Q: What does r2SCAN give for TaO2 (tantalum dioxide) (#61)?
A: The resistivity times mean free path along worst axis is 706 ×10⁻¹⁶ Ω m².

Task: estimate the r2SCAN+U result for CuMnPu2O8 (#65).
Answer: sizes of spin moments (with spin-orbit coupling, Cu) 0.72 μB, sizes of spin moments (with spin-orbit coupling, Mn) 2.84 μB, sizes of spin moments (with spin-orbit coupling, Pu) 2.64 μB and net spin moment (with spin-orbit coupling) 7.73 μB per formula unit

Task: estimate the r2SCAN result for Be4B (tetraberyllium boride) (#129).
Answer: field gradient Vzz (B) 0.52 ×10²¹ V/m², field gradient's asymmetry (B) 0.00, quadrupole coupling size (B) 0.508 MHz and highest NQR line (B) 0.254 MHz

Q: What does r2SCAN give for Sc2Pd2Ge3 (#63)?
A: The nearest neighbours (Ge–Ge) is 2.40 Å, the nearest neighbours (Pd–Ge) is 2.44 Å and the nearest neighbours (Sc–Ge) is 2.87 Å.

Q: What does r2SCAN give for TiNb2Pt (P42/mmc) (remark: metallic, and in good metals electrons carry most of the heat)?
A: The electronic thermal conductivity by Wiedemann Franz at 300 K is 17 W/(m K), the bulk over shear modulus is 2.05, the longitudinal sound speed is 5.64 km/s, the transverse sound speed is 3.06 km/s, the mean sound speed is 3.42 km/s, the Debye temperature is 397 K and the minimum lattice thermal conductivity is 1.0 W/(m K).

Q: What does r2SCAN give for Y2Cu2Zn (#71)?
A: The states at the Fermi level is 0.65 per eV per atom.

Q: What does r2SCAN give for CaBiSbO6 (#163)?
A: The quadrupole coupling size (Bi) is 168 MHz, the highest NQR line (Bi) is 27.9 MHz, the field gradient Vzz (Sb) is 4.53 ×10²¹ V/m², the field gradient's asymmetry (Sb) is 0.00, the quadrupole coupling size (Sb) is 59.5 MHz and the highest NQR line (Sb) is 17.9 MHz.

Q: What does r2SCAN+rVV10 shifted to the HSE06 gap give for FrKI2 (R-3m)?
A: The refractive index at long wavelengths is 1.73, the electronic permittivity is 3.00, the refractive index at 589 nm is 1.77, the birefringence at long wavelengths is 0.011, the birefringence at 589 nm is 0.013 and the Abbe number is 27.